Simulation summary

[r2SCAN] CaF3K fluoroperovskite (#221): density = 2.63 g/cm³, energy above competing phases = 30 meV/atom, cohesive energy = 4.80 eV/atom; vs measured: CaF3K (Pnma): density 2.67 g/cm³ (single crystal, laser host, lightly Yb-doped)
[r2SCAN] YAlF6 (Fm-3m): density = 3.04 g/cm³, energy above competing phases = 42 meV/atom, cohesive energy = 5.74 eV/atom
[PBE] Ru7Sb6U4 (#229): density = 11.89 g/cm³, energy above competing phases = 24 meV/atom, cohesive energy = 5.50 eV/atom, states at Fermi level = 0.83 per eV per atom
[PBE] Pd2V (#71): density = 10.10 g/cm³, energy above competing phases = -43 meV/atom, cohesive energy = 4.55 eV/atom, states at Fermi level = 0.88 per eV per atom